DFT results

Compound, Symmetry, System, Theory, Remark, Result
O vacancy close to the o-Hf0.5Zr0.5O2(100)/a-SiO2 heterointerface, -, "0.3 Å into the orthorhombic Hf0.5Zr0.5O2 from interface 1, total charge +2, reaction: H in the O vacancy + H on a nearby anion → the vacancy + H2", HISS + transition-state theory with a kT/h prefactor, "one path at one site in one model; an end point may not be fully relaxed; more than one step, with one saddle converged; not checked against measurements", log10 of the forward rate constant (s⁻¹) from the ZPE-corrected barrier at 125 °C 10.0; log10 of the forward rate constant (s⁻¹) from the ZPE-corrected barrier at 400 °C 11.4
amorphous Si3N4 with 4.3 NH2 and 4.3 NH per nm², -, "reaction [C6H5S]* + MoO2Cl2 → Cl* + [C6H5S]MoO2Cl at a full inhibitor layer of benzenethiol (bound by PhSH + NH2* → C6H5S* + NH3; 3.4 per nm²), 1.16 nm² cell", optB88-vdW//r2SCAN+rVV10, not checked against measurements; its edge-sharing tetrahedra may be unusually reactive; one patch of a glass that a learned potential made; the slab has a lower form, "ΔE_TS (vs. separated reactants) 0.82 eV; surface reaction barrier starting from the adsorbed state 1.46 eV; reaction energy before product desorption, relative to the separated reactants -0.71 eV; reaction energy between isolated reactants and isolated products 0.32 eV"
amorphous SiO2 with 4.1 OH per nm², -, "etch step (*O)2Si(OH)2 + H2O(g) → (*O)Si(OH)3 + *OH (H2O breaking the Si-O back bond; once the site has reacted with 1 H2O), at the Si that starts bonded to O at 1.61, O at 1.63, O at 1.63 and O at 1.63 Å, whose 1.63 Å bond breaks, 1.45 nm² cell", transition-state theory on HSE06-D3(BJ)//r2SCAN+rVV10 with a ωB97M-V cluster correction, "r2SCAN+rVV10 missed its lab check on barriers; one patch of a glass that a learned potential made; one site of one small amorphous model; the surface is metastable, as it has a lower form", decadic logarithm of the barrier-crossing frequency per vacant site in s⁻¹ from the gas at 1 Torr and 250 °C -8.4; decadic logarithm of the barrier-crossing frequency per vacant site in s⁻¹ from the gas at 1 Torr and 600 °C -4.4; log₁₀ of the surface reaction rate constant k (s⁻¹) from the adsorbed state at 25 °C -16.1; log₁₀ of the surface reaction rate constant k (s⁻¹) from the adsorbed state at 250 °C -4.1; log₁₀ of the surface reaction rate constant k (s⁻¹) from the adsorbed state at 600 °C 2.3
Si vacancy on Ni/Si-terminated δ-Ni2Si(101), -, "ideal cut, lowest-energy termination", GGA-PBEsol, the same calculation in r2SCAN missed its lab check on pure metals' adatoms, "E_m∥, migration barrier in the [010] direction 1.48 eV; activation energy Q for [010] diffusion, formation plus migration, at exact stoichiometry and 300 °C 2.35 eV"
hydroxyl-covered (0001) plane of α-phase Al2O3 with 15.3 × 10¹⁴ bridging OH groups per cm², -, "ordered monolayer of the silanetriol C18H40O3Si (O-H* + R-Si(OH)3 → O-Si(OH)2R* + H2O, R = octadecyl), 5.11 molecules per nm², 1 per cell", rev-vdW-DF2, not checked against measurements; the silanes aren't cross-linked, grafting energy per molecule from the vapour onto the ungrafted surface (favourable when negative) -1.30 eV; SAM formation energy per area vs the unfunctionalized surface and gas-phase precursor (favorable when negative) -6.6 eV/nm²
bare Ru(0001) surface, -, "tetrakis(dimethylamido)hafnium adsorbed on a full inhibitor layer of butylamine (bound by BuNH2 → C4H10N* + ½ H2; 2.5 per nm²), less one molecule per cell,, 1.57 nm² cell", optB88-vdW//r2SCAN+rVV10, not checked against measurements, E_ads of the molecule (negative = bound) -1.54 eV
amorphous indium gallium zinc oxide with an atomic ratio of In:Ga:Zn = 3:1:2, -, "O atom (bonded to 2 In and 2 Zn; 3.94 Å from the defect) at interstitial H (charge -1; as H on metal; nearest metals Ga at 1.6 Å, Zn at 2.1 Å, In at 3.1 Å, Zn at 3.2 Å and In at 3.3 Å)", HSE06 on r2SCAN geometries, such values missed their lab check; a learned potential made the glass; usually not the lowest form at this charge; includes a lasting rearrangement of the glass, C_Q (e²qQ/h) of ¹⁷O 0.79 MHz
CNH(ads) → CN(ads) + H(ads) on the W(110) surface, -, -, harmonic transition-state theory on RPBE//rev-vdW-DF2, -, "decadic logarithm of the forward rate coefficient in s⁻¹ at 200 °C 5.1; decadic logarithm of the forward rate coefficient in s⁻¹ at 300 °C 6.5; decadic logarithm of the forward rate coefficient in s⁻¹ at 400 °C 7.6; log₁₀(k_−1/s⁻¹), reverse step, per site with θ = 1 for each reacting adsorbate, T = 300 °C -1.6"
O vacancy in low-density a-InGaZnO4 (density 5.53 g/cm³), -, mean over samples, r2SCAN + transition-state theory, a learned potential made the glass; not checked against measurements, "activation energy for defect diffusion (charge +2, 100–400 °C) 1.38 eV"
otherwise clean silicon(001)-2×1 with one germanium atom in the nearest like top site not bonded to the site, -, "reaction PH2* → PH* + H* (decomposition of an adsorbed fragment; the group's H moves to a surface Si atom that is two bonds from its site, and its P atom bonds to a surface Ge atom that is two bonds from its site) at the two atoms of one dimer (Si-PH2 and Si-H), 2.36 nm² cell", RPBE//r2SCAN+rVV10, r2SCAN+rVV10 missed its lab check on barriers; a bare dimer is flat rather than buckled in some state; a spin crossing wasn't calculated, activation energy 1.01 eV
"a single Rh adatom at an A step (with a square microfacet), with Cu in every second site of its edge, of Rh(111)", -, -, r2SCAN+rVV10, this method missed its lab check on barriers; the program warned about an electronic state; the slab's magnetism may be an artefact; the added element's arrangement is assumed, "energy barrier for an adatom at the upper step edge to hop down to the lower terrace 0.820 eV; downhill exchange barrier at the step, from the upper edge 0.254 eV"
MoP, P-6m2, "free-standing 0.59 nm diameter [0001] nanowire, 6 atoms per repeat, as Mo3P3, 300 K, current along the wire", RPBE on rescaled r2SCAN geometries, not checked against measurements; very sensitive to the Fermi level, ballistic conductance G_b 1.07 G₀; conductance per unit cross-section in the ballistic limit 0.300 ×10¹⁵ S/m²; bulk-normalized ballistic conductance per area 0.407; conductivity relative to bulk at the same constant relaxation time 0.504
surface reaction Al(Me-amd)(C2H5)(ads) → Al(Me-amd)(ads) + C2H5(ads) on NiAl(110) (Al/Ni termination), -, "Me-amd: N,N'-dimethylacetamidinate", r2SCAN+rVV10//rev-vdW-DF2, this method puts whole depositions too far uphill, reaction energy at infinite separation of the adsorbed species 0.61 eV
a free-standing (111) film of 5 cation layers cut from cubic P-43m HfO2, -, with 1 HF taken up on each face per 44 Å² cell, r2SCAN+rVV10, "not checked against measurements; the film left that phase as it relaxed, and what it became depends on the search", mean bond distance from surface OH to its 2 neighbouring cations 2.21 Å; ⟨q_Bader⟩ of μ_2-OH at the surface -0.69 e
glassy MgSiO3, -, "reaction Si-O + H2O → Si-OH + H-O of one molecule with one Si-O bond, at one 1.61 Å bond picked as typical, with the attacked Si bonded to 4 O, and the leaving O to 1 Si and 3 Mg at angles of 82°, 99° and 113° to the bond", transition-state theory on r2SCAN+rVV10, not checked against measurements; a learned potential made the glass; other bonds change too; the search is unsure in glasses with a metal; the attacked bond doesn't fully break; no tunnelling or back reaction, reaction rate per bond at 400 °C in equilibrium with a gas reservoir at 1 bar (log10 of the value in s⁻¹) -6.2; reaction rate per bond at 900 °C in equilibrium with a gas reservoir at 1 bar (log10 of the value in s⁻¹) -1.5
rutile SnO2, -, "gold dopant on a tin site, charge +1, no free-carrier scattering, 1e20 defects/cm³, averaged over directions", PBEsol (partly with r2SCAN force constants) + T-matrix and Boltzmann transport, the same calculation in r2SCAN missed its lab check on dopants that give free carriers; the defect's scattering is probably a little low, 300 K lattice thermal conductivity with phonon MFPs boundary-limited to 20 nm 9.67 W/m-K; 300 K lattice thermal conductivity with phonon MFPs boundary-limited to 100 nm 17.3 W/m-K; 300 K lattice thermal conductivity with phonon MFPs boundary-limited to 1000 nm 26.1 W/m-K
4H-SiC, P63mc, "Si on C's site next to a vacancy of C, 4H polytype, charge +1, spin 1/2, on the quasi-cubic site of C and the quasi-cubic site of C, about C1 symmetry, nucleus: C with 4 Si at 1.84 to 1.91 Å, 1.84 Å from the atom with the most spin", HSE, -, principal ¹³C hyperfine coupling constant of smallest magnitude 12.0 MHz; ¹³C hyperfine tensor eigenvalue with the second-largest absolute value 12.1 MHz; A(¹³C) principal value (largest in magnitude) 22.6 MHz; core spin-polarisation contribution to the ¹³C Fermi contact term -3.17 MHz
gas-phase pre-insertion complex of SiH2I2 and SiH2 leading to SiH3SiHI2, -, singlet, PBE0-D3(BJ)//ωB97X-D3(BJ), not checked against measurements, ΔH(298 K) relative to separated reactants -70.6 kJ mol⁻¹
gas-phase dissociative electron attachment e⁻ + (CH2SiH2)2 → C2H7Si2⁻ (SMILES [CH]1[SiH2]C[SiH2]1) + H, -, "parent molecule: 1,3-disilacyclobutane", B2GP-PLYP-D3(BJ)//ωB97X-D3(BJ), not checked against measurements, thermodynamic threshold energy at 0 K 2.38 eV
lanthanum-doped HfO2/SiO2 on (001) silicon, -, mean line of the regular Si atoms inside the Si in a stack, HSE06 ΔSCF, one small model of the interface, "XPS binding energy of Si 2p with respect to the silicon valence band edge, calibrated to a single experimental line 99.15 eV"
formation of the loosely bound complex ZnCl(C2H4)⁻ and a free Cl atom by DEA to ZnCl2(C2H4) in the gas phase, -, -, r2SCAN-D4//ωB97X-D3(BJ), not checked against measurements, thermodynamic threshold energy at 0 K 2.53 eV
gaseous TiOI⁻, -, "triplet, anion of: iodooxotitanium", r2SCAN-D4//ωB97X-D3(BJ), "the singlet is spin-contaminated, so the true gap is probably about twice this", ΔE_elec(singlet − triplet) 0.25 eV
freestanding (100)-oriented rutile TiO2 (P42/mnm) film 6 cation layers thick, -, "2×2 cell, with 3 NH3 taken up on each face per 54 Å² cell", r2SCAN+rVV10, the same calculation in HSE06 missed its lab check; sensitive to the arrangement of H; the k-mesh can miss a band edge, bulk-referenced ionization potential (average of the two surfaces) 4.84 eV
non-crystalline In2O3, -, "O atom (bonded to 4 In; to 3 In without the defect; 3.92 Å from the defect) at an O vacancy holding one H (charge +1; as H on metal; the missing O was bonded to 4 In; nearest metals In at 1.8 Å, In at 2.6 Å, In at 2.6 Å, In at 3.6 Å and In at 3.6 Å)", LAK on r2SCAN geometries, such values missed their lab check; a learned potential made the glass; includes a lasting rearrangement of the glass, C_Q (e²qQ/h) of ¹⁷O 1.71 MHz